Calculated properties

formation of HF and Si(OH)3(NH2) from NH3 and SiF(OH)3 in aqueous solution, solutes in molecular (undissociated) form, 1 M in pure water, implicit solvation only / r2SCAN-D4/SMD//B3LYP-D4 (remark: checked against only a few measurements; the continuum hydrates HF too weakly) / reaction Gibbs energy ΔrG at 25 °C: 83.5 kJ mol⁻¹
the aqueous reaction CH3COOH + Si(OH)3(OAl(OH)2(H2O)) → Al(OH)2(OC(O)(CH3))(H2O) + Si(OH)4, undissociated molecules at 1 mol/L in pure water, no explicit solvent / PBE0-D3(BJ)/SMD//B3LYP-D4 (remark: checked against only a few measurements) / reaction Gibbs energy ΔrG at 25 °C: 5.2 kJ mol⁻¹
solution reaction H2O + Zr(OH)3(OSi(OH)3) → Si(OH)4 + Zr(OH)4 (solvent: water), solutes in molecular (undissociated) form, 1 M in pure water, implicit solvation only / ωB97M-V/SMD//B3LYP-D4 (remark: checked against only a few measurements) / reaction Gibbs energy ΔrG at 25 °C: 12.7 kJ mol⁻¹ / electronic energy of reaction: 33.1 kJ mol⁻¹
formation of SiH3(NH2) and SiF2(OH)(NH2) from SiF2(NH2)(NHSiH3) and H2O in aqueous solution, solutes in molecular (undissociated) form, 1 M in pure water, implicit solvation only / ωB97M-V/SMD//B3LYP-D4 (remark: checked against only a few measurements) / reaction Gibbs energy ΔrG at 25 °C: -32.6 kJ mol⁻¹ / electronic energy of reaction: -17.5 kJ mol⁻¹
formation of SiF2Br(SiH3) and SiH3Br from Br2 and SiF2(SiH3)2 in aqueous solution, solutes in molecular (undissociated) form, 1 M in pure water, implicit solvation only / LC-ωPBE-D3(BJ)/SMD//B3LYP-D4 (remark: checked against only a few measurements) / reaction Gibbs energy ΔrG at 25 °C: -293.8 kJ mol⁻¹
formation of H2O and Si(OH)(SiH3)(OSiH3)2 from H2O2 and Si(OH)(SiH3)2(OSiH3) in aqueous solution, solutes in molecular (undissociated) form, 1 M in pure water, implicit solvation only / ωB97M-V/C-PCM//B3LYP-D4 (remark: checked against only a few measurements) / reaction Gibbs energy ΔrG at 25 °C: -548.1 kJ mol⁻¹
the aqueous reaction Si(NH2)3(NHSiH3) + H3PO4 → SiH3(NH2) + Si(NH2)3(OP(O)(OH)2), undissociated molecules at 1 mol/L in pure water, no explicit solvent / ωB97M-V/SMD//B3LYP-D4 (remark: checked against only a few measurements) / reaction Gibbs energy ΔrG at 25 °C: -74.6 kJ mol⁻¹ / electronic energy of reaction: -85.0 kJ mol⁻¹
formation of H2O and Ge(OH)(SiH3)2(OGeH3) from H2O2 and Ge(OH)(GeH3)(SiH3)2 in aqueous solution, solutes in molecular (undissociated) form, 1 M in pure water, implicit solvation only / DLPNO-CCSD(T)/CBS//B3LYP-D4 plus ωB97M-V/SMD solvation (remark: checked against only a few measurements) / reaction Gibbs energy ΔrG at 25 °C: -365.7 kJ mol⁻¹
formation of SiF3(NH2) and Si(OH)(NH2)3 from Si(NH2)3(NHSiF3) and H2O in aqueous solution, solutes in molecular (undissociated) form, 1 M in pure water, implicit solvation only / r2SCAN-D4/SMD//B3LYP-D4 (remark: checked against only a few measurements) / reaction Gibbs energy ΔrG at 25 °C: -40.6 kJ mol⁻¹
formation of Si(OH)4 and HfF3Cl from HCl and Si(OH)3(OHfF3) in aqueous solution, solutes in molecular (undissociated) form, 1 M in pure water, implicit solvation only / PBE0-D3(BJ)/SMD//B3LYP-D4 (remark: checked against only a few measurements) / reaction Gibbs energy ΔrG at 25 °C: -12.3 kJ mol⁻¹
formation of H2O and GeH(OH)(SiH3)2 from H2O2 and GeH2(SiH3)2 in aqueous solution, solutes in molecular (undissociated) form, 1 M in pure water, implicit solvation only / r2SCAN-D4/SMD//B3LYP-D4 (remark: checked against only a few measurements) / reaction Gibbs energy ΔrG at 25 °C: -342.6 kJ mol⁻¹
formation of GeH2F(OH) and SnH4 from HF and GeH2(OH)(SnH3) in aqueous solution, solutes in molecular (undissociated) form, 1 M in pure water, implicit solvation only / ωB97M-V/C-PCM//B3LYP-D4 (remark: checked against only a few measurements) / reaction Gibbs energy ΔrG at 25 °C: -38.1 kJ mol⁻¹
reaction producing GaF(OH)(OOH)(H2O) plus Ga(OH)3(H2O) from Ga(OH)2(OGaF(OH)(H2O))(H2O) and H2O2 in aqueous medium, solutes in molecular (undissociated) form, 1 M in pure water, implicit solvation only / DLPNO-CCSD(T)/CBS//B3LYP-D4 plus ωB97M-V/SMD solvation (remark: checked against only a few measurements) / reaction Gibbs energy ΔrG at 25 °C: 43.6 kJ mol⁻¹
the aqueous reaction H2O + Si(OH)3(OGa(OH)2(H2O)) → Si(OH)4 + Ga(OH)3(H2O), undissociated molecules at 1 mol/L in pure water, no explicit solvent / LC-ωPBE-D3(BJ)/SMD//B3LYP-D4 (remark: checked against only a few measurements) / reaction Gibbs energy ΔrG at 25 °C: 12.1 kJ mol⁻¹
solution reaction HCl + Hf(NH2)3(NHHf(NH2)3) → HfCl(NH2)3 + Hf(NH2)4 (solvent: water), solutes in molecular (undissociated) form, 1 M in pure water, implicit solvation only / r2SCAN-D4/SMD//B3LYP-D4 (remark: checked against only a few measurements) / reaction Gibbs energy ΔrG at 25 °C: -112.2 kJ mol⁻¹
formation of SiF(SiH3)(OSiH3)2 and H2 from HF and SiH(SiH3)(OSiH3)2 in aqueous solution, solutes in molecular (undissociated) form, 1 M in pure water, implicit solvation only / ωB97M-V/SMD//B3LYP-D4 (remark: checked against only a few measurements; the continuum hydrates HF too weakly) / reaction Gibbs energy ΔrG at 25 °C: -127.2 kJ mol⁻¹ / electronic energy of reaction: -124.0 kJ mol⁻¹
formation of H2O and Si(OH)3(OSiH3) from H2O2 and Si(OH)3(SiH3) in aqueous solution, solutes in molecular (undissociated) form, 1 M in pure water, implicit solvation only / r2SCAN-D4/SMD//B3LYP-D4 (remark: checked against only a few measurements) / reaction Gibbs energy ΔrG at 25 °C: -536.5 kJ mol⁻¹
formation of NH3 and Ga(OH)3(H2O) from H2O and Ga(OH)2(NH2)(H2O) in aqueous solution, solutes in molecular (undissociated) form, 1 M in pure water, implicit solvation only / ωB97M-V/C-PCM//B3LYP-D4 (remark: checked against only a few measurements) / reaction Gibbs energy ΔrG at 25 °C: 37.9 kJ mol⁻¹
formation of P(O)(OH)2(OSiH2GeH3) and GeH4 from H3PO4 and SiH2(GeH3)2 in aqueous solution, solutes in molecular (undissociated) form, 1 M in pure water, implicit solvation only / ωB97M-V/SMD//B3LYP-D4 (remark: checked against only a few measurements) / reaction Gibbs energy ΔrG at 25 °C: -55.8 kJ mol⁻¹ / electronic energy of reaction: -58.0 kJ mol⁻¹
formation of AsH3 and GaCl3(H2O) from HCl and GaCl2(AsH2)(H2O) in aqueous solution, solutes in molecular (undissociated) form, 1 M in pure water, implicit solvation only / LC-ωPBE-D3(BJ)/SMD//B3LYP-D4 (remark: checked against only a few measurements) / reaction Gibbs energy ΔrG at 25 °C: -55.5 kJ mol⁻¹
the aqueous reaction HCl + Zn(OH)(OZn(OH)(H2O)2)(H2O)2 → ZnCl(OH)(H2O)2 + Zn(OH)2(H2O)2, undissociated molecules at 1 mol/L in pure water, no explicit solvent / PBE0-D3(BJ)/SMD//B3LYP-D4 (remark: checked against only a few measurements) / reaction Gibbs energy ΔrG at 25 °C: -49.2 kJ mol⁻¹
solution reaction HF + Zr(OH)3(OZr(OH)3) → ZrF(OH)3 + Zr(OH)4 (solvent: water), solutes in molecular (undissociated) form, 1 M in pure water, implicit solvation only / PBE0-D3(BJ)/SMD//B3LYP-D4 (remark: checked against only a few measurements; the continuum hydrates HF too weakly) / reaction Gibbs energy ΔrG at 25 °C: -47.3 kJ mol⁻¹
formation of HF and Si(OH)3(OOH) from H2O2 and SiF(OH)3 in aqueous solution, solutes in molecular (undissociated) form, 1 M in pure water, implicit solvation only / PBE0-D3(BJ)/SMD//B3LYP-D4 (remark: checked against only a few measurements; the continuum hydrates HF too weakly) / reaction Gibbs energy ΔrG at 25 °C: 58.0 kJ mol⁻¹
solution reaction HF + Zr(OH)3(OSi(OH)3) → Si(OH)4 + ZrF(OH)3 (solvent: water), solutes in molecular (undissociated) form, 1 M in pure water, implicit solvation only / ωB97M-V/C-PCM//B3LYP-D4 (remark: checked against only a few measurements) / reaction Gibbs energy ΔrG at 25 °C: -37.5 kJ mol⁻¹
formation of SiH3(NH2) and SiF(OH)(NH2)2 from SiF(NH2)2(NHSiH3) and H2O in aqueous solution, solutes in molecular (undissociated) form, 1 M in pure water, implicit solvation only / PBE0-D3(BJ)/SMD//B3LYP-D4 (remark: checked against only a few measurements) / reaction Gibbs energy ΔrG at 25 °C: -36.4 kJ mol⁻¹
reaction in water from reactants Si(NH2)3(NHCH3) and H3PO4 to products CH3(NH2) and Si(NH2)3(OP(O)(OH)2), solutes in molecular (undissociated) form, 1 M in pure water, implicit solvation only / ωB97M-V/C-PCM//B3LYP-D4 (remark: checked against only a few measurements) / reaction Gibbs energy ΔrG at 25 °C: -76.5 kJ mol⁻¹
formation of GeH2F(OH) and SiH4 from HF and GeH2(OH)(SiH3) in aqueous solution, solutes in molecular (undissociated) form, 1 M in pure water, implicit solvation only / r2SCAN-D4/SMD//B3LYP-D4 (remark: checked against only a few measurements; the continuum hydrates HF too weakly) / reaction Gibbs energy ΔrG at 25 °C: -65.3 kJ mol⁻¹
the aqueous reaction H2O2 + Si(OH)(SiH3)3 → Si(OH)(OOH)(SiH3)2 + SiH4, undissociated molecules at 1 mol/L in pure water, no explicit solvent / ωB97M-V/SMD//B3LYP-D4 (remark: checked against only a few measurements) / reaction Gibbs energy ΔrG at 25 °C: -83.7 kJ mol⁻¹ / electronic energy of reaction: -80.3 kJ mol⁻¹
formation of HF and SiF3(OOH) from SiF4 and H2O2 in aqueous solution, solutes in molecular (undissociated) form, 1 M in pure water, implicit solvation only / ωB97M-V/SMD//B3LYP-D4 (remark: checked against only a few measurements; the continuum hydrates HF too weakly) / reaction Gibbs energy ΔrG at 25 °C: 52.8 kJ mol⁻¹ / electronic energy of reaction: 49.9 kJ mol⁻¹
formation of H2O and SiH(OH)(SiH3)(OSiH3) from H2O2 and SiH(OH)(SiH3)2 in aqueous solution, solutes in molecular (undissociated) form, 1 M in pure water, implicit solvation only / ωB97M-V/C-PCM//B3LYP-D4 (remark: checked against only a few measurements) / reaction Gibbs energy ΔrG at 25 °C: -529.4 kJ mol⁻¹
formation of H2O and GeH2F(GeH3) from HF and GeH2(OH)(GeH3) in aqueous solution, solutes in molecular (undissociated) form, 1 M in pure water, implicit solvation only / PBE0-D3(BJ)/SMD//B3LYP-D4 (remark: checked against only a few measurements; the continuum hydrates HF too weakly) / reaction Gibbs energy ΔrG at 25 °C: -31.3 kJ mol⁻¹
the aqueous reaction HF + Si(OH)3(OGe(OH)3) → Si(OH)4 + GeF(OH)3, undissociated molecules at 1 mol/L in pure water, no explicit solvent / LC-ωPBE-D3(BJ)/SMD//B3LYP-D4 (remark: checked against only a few measurements; the continuum hydrates HF too weakly) / reaction Gibbs energy ΔrG at 25 °C: -25.0 kJ mol⁻¹